DFT results

[r²SCAN] Ca3Ni2Cu2Sb4 (#164): volume = 22.8 Å³/atom
[r²SCAN] Ba2Ag4AuZn3 (#115): volume = 23.6 Å³/atom
[r²SCAN] Cs2AlU3O12 (#166): volume = 17.3 Å³/atom
[r²SCAN] ScHf3Mo8 (R3m): volume = 17.9 Å³/atom
[r²SCAN] Mg2Au3 (I4/mmm): volume = 17.5 Å³/atom
[r²SCAN] CaAu4Zn2Sn (#166): volume = 20.3 Å³/atom
[r²SCAN] TiNb2Ir (Ama2): volume = 16.5 Å³/atom
[r2SCAN+rVV10] Sr4AsP2 (#122): volume = 28.6 Å³/atom
[r²SCAN] Ho-123 (Ba2HoCu3O7): volume = 13.2 Å³/atom
[r²SCAN] Na2AmF6 (#2): volume = 12.4 Å³/atom
[r²SCAN] Mg2AgZnGa (#11): volume = 18.1 Å³/atom
[r2SCAN+U] BaMgTiF7 (#14): volume = 13.3 Å³/atom
[r²SCAN] Cm4NiRh3 (#25): volume = 21.3 Å³/atom
[r2SCAN+rVV10] K3SeF (Pm-3m): volume = 25.8 Å³/atom
[r²SCAN] Y3ZrRh4 (#123): volume = 19.4 Å³/atom
[r²SCAN] Cu2AgZn6 (C2/m): volume = 13.7 Å³/atom